Simulation summary

A neutral Sn vacancy in V6SnGe in Pm-3 (32-atom cell, from the pure elements) was studied in DFT-PBEsol, where its E_form equals 3.95 eV. HfZr2N (010) in Immm (slab thickness = 10.9 Å) was studied in optB88-vdW, where its WF equals 3.60 eV. The (110) surface of TaNb4Mn5 in P4/mmm (8.6 Å film) was studied in DFT-PBEsol, where its specific surface energy equals 2.94 J/m². Within PET-MAD-S 1.6+D3(BJ) (machine-learned potential), ZrCl2Br2 in P2/c is found to have a volume per atom of 30.1 Å^3/atom. Within DFT (LDA), the (001) surface of Ca3CrN3 in Cmcm (12.5 Å film) (remark: doubtful) is found to have a net magnetic moment μ of 0.13 μ_B/atom. Hf5Bi4 in I4/m was studied in DFT (r2SCAN), where its volume per atom equals 26.2 Å^3/atom. Ba2ScBiO6 in R-3 was studied in DFT (LDA) (remark: doubtful), where its theoretical widest gap in the density of states around EF equals 1.914 eV. Ba2AuP (11-20) in R3m (slab thickness = 6.8 Å) was studied in HISS+SOC (remark: doubtful: it includes the strain energy of another functional's geometry), where its specific surface energy equals 0.58 J/m². Within PBEsol+DMFT, the (110) surface of MgNbCo2 in Fm-3m (10.6 Å film) is found to have a largest long-lived d-shell local moment in the paramagnetic state of 0.359 μB, a maximum short-time (τ = 0) d-shell moment of 1.806 μB and a quasiparticle mass renormalization of 1.526. Within GW (G0W0@r2SCAN), neutral antisite Se on the Ga sublattice (Se_Ga) in In3GaTeSe3 in Pmn21 (periodic cell with 32 atoms) is found to have a theoretical widest gap in the density of states around EF of 0.861 eV and a theoretical E_LUMO − E_HOMO of 0.861 eV. Sc substituting for Hf (next to 3 Se and 3 Te) in Hf3TiSe4Te4 in P3m1 (1 in 9) was studied in r2SCAN+D3(BJ)-ATM, where its energy of substitution equals -0.51 eV. Within DFT-PBEsol, a film with its surfaces parallel to the (10-11) planes of Ta7Cr6 (roughly 8 Å in thickness, outermost Cr sites occupied by Fe) is found to have a net magnetic moment μ of 0.18 μ_B/atom.